First-principles data

r²SCAN+rVV10 run on Cs2SnO2(001) slab (P-1, no. 2) finished: surface energy = 0.19 J/m2
LDA run on cubic double perovskite Sr2GaSbO6 finished: formation energy = -2.57 eV/atom